DFT results

compound, space group, system, functional, remark, result
RbGdSeS, P2/m, -, AM05+U, -, largest on-site spin moment 6.885 Bohr magnetons
Ge4STe3, "R3m, No. 160", -0.5% biaxial strain in the (0001) plane, DFT-HSE06, -, lattice parameter along the a axis 8.156 Å; c 10.95 Å; crystal density 5.568 g/cc; mean nearest-neighbour (NN) spacing 2.620 Å; shortest center-to-vertex distance in the Ge coordination polyhedron 2.455 Å; longest Ge bond length in the first coordination shell 3.199 Å
ScB2C, Pmma, -, DFT-PBEsol, -, "crystal density 3.435 g/cc; mean nearest-neighbour (NN) spacing 1.691 Å; lattice parameter along the a axis 5.866 Å; b-axis length 3.178 Å; c 4.077 Å; ⟨dNN⟩ (Sc site, 16-fold coordination) 2.606 Å"
Ir2CoPdSi2, "P3m1, No. 156", -2% biaxial strain in the (0001) plane, HSEsol, doubtful, strain energy per atom 14.49 meV/atom; half-trace of the in-plane stress tensor (compression negative) -8.643 GPa
Sr3TiAl2O9, "P-3m1, No. 164", +1% uniaxial strain along [0001], DFT-r2SCAN, -, D(E) averaged from about 0.4 eV below to about 0.4 eV above EF 0.539 states/eV per atom; strain energy per atom 0.853 meV/atom; axial stress under uniaxial loading (tensile positive) 2.707 GPa
Rb2BaZn2S4, "P1, No. 1", -, PET-MAD-S 1.6 (machine-learned potential), -, polycrystalline transverse sound velocity 2.101 km s⁻¹; Debye characteristic temperature from elastic data 226.3 K
Ag3AlGa2S6, "P31c, No. 159", -, DFT-PBEsol, -, direction-averaged hole mass mh (harmonic mean) 0.575 m_0; Voigt–Reuss–Hill shear modulus 28.90 GPa; aggregate Young's modulus Y (VRH) 77.87 GPa; highest phonon frequency at q = 0 for the cell used in the calculation 408.3 cm^-1; median of the optical transition energies 4.452 eV; relative energy vs. the P31m ordering with 67% heteroatomic pairs -0.036 meV/atom
SrNi4O8, "R-3m, No. 166", -, DFT-HSE06, doubtful, calculated E_gap 1.34 eV
Ti2Ag, Cmmm, -, EAM (force field), -, mean atomic volume 17.9 A^3/atom
PdPt3Si4, "Cm, No. 8", -, rMS-RPBEl, doubtful: it includes the strain energy of another functional's geometry, relative energy vs. Pm ordering 1.629 meV/atom
SbGaS3, R3m, -, r2SCAN+D3(BJ), -, direction-averaged hole mass mh (harmonic mean) 0.669 m_0
In8O8Te3S, P4/mmm, -, DFT-PBEsol, -, calculated E_gap 0.00 eV
LuInSe2, "R3m, No. 160", -, DFT-r2SCAN, -, "crystal density 6.724 g/cc; mean nearest-neighbour (NN) spacing 2.926 Å; lattice parameter along the a axis 4.034 Å; c 23.54 Å; ⟨dNN⟩ (Lu site, 6-fold coordination) 2.817 Å"
RuCo6Ni, "P4/mmm, No. 123", -, SevenNet-0 (machine-learned potential), -, Voigt–Reuss–Hill shear modulus 51.89 GPa; aggregate Young's modulus Y (VRH) 142.9 GPa; stiffness matrix element C11 237.7 GPa; stiffness matrix element C12 167.5 GPa; stiffness matrix element C13 173.6 GPa; stiffness matrix element C33 231.0 GPa
ZnAl2B6, P6/mmm, P6/mmm order with 50% unlike pairs, DFT-PBEsol, -, D(E) averaged from about 0.4 eV below to about 0.4 eV above EF 0.113 states/eV per atom
ScIrCoGe, "F-43m, No. 216", at 5 GPa, PBEsol+DMFT, -, largest screened d-shell local moment in the paramagnetic phase 0.783 Bohr magnetons; maximum equal-time d-shell moment 1.517 Bohr magnetons; quasiparticle mass renormalization 2.449